Calculated properties

At the DFT (r2SCAN) level, WRuZn (#129) shows an electric field gradient Vzz at Zn of -3.75 ×10²¹ V/m², an EFG asymmetry (Zn) of 0.00, a Zn quadrupolar coupling constant CQ (absolute value) of 11.1 MHz and a frequency of the uppermost Zn NQR line of 3.32 MHz. At the DFT (r2SCAN) level, CuMnSnSe4 (#74) shows an electric field gradient Vzz at Cu of -0.49 ×10²¹ V/m², an EFG asymmetry (Cu) of 0.29, a Cu quadrupolar coupling constant CQ (absolute value) of 2.61 MHz, a frequency of the uppermost Cu NQR line of 1.32 MHz, an electric field gradient Vzz at Mn of 0.70 ×10²¹ V/m² and an EFG asymmetry (Mn) of 0.20.